Simulation summary

Task: estimate the hybrid DFT (HSE06) result for ruthenium monophosphide [Immm].
Answer: average DOS within approximately ±0.2 eV of the Fermi level 0.261 states/eV per atom, Fermi-surface average of v$_F$ 7.022 10⁵ m/s, arithmetic mean of the Voigt and Reuss shear moduli 37.89 GPa, aggregate Young's modulus Y (VRH) 108.0 GPa, VRH Poisson's ratio 0.425 and polycrystalline longitudinal sound velocity 5.958 km/s

Task: estimate the DFT-PBEsol result for Hg5S2Se2Te [C2/m].
Answer: average DOS within approximately ±0.2 eV of the Fermi level 0.391 states/eV per atom

Q: What does DFT-PBEsol give for rock-salt ScN [Fm-3m]?
A: The average DOS within approximately ±0.2 eV of the Fermi level is 0.030 states/eV per atom.

Q: What does DFT (r2SCAN) give for elemental iron [Fm$\bar{3}$m] ([111] axis strained uniaxially by +1%)?
A: The average DOS within approximately ±0.2 eV of the Fermi level is 0.811 states/eV per atom, the Fermi-surface average of v$_F$ is 4.453 10⁵ m/s and the spin polarization P close to the Fermi level is -67.07 %.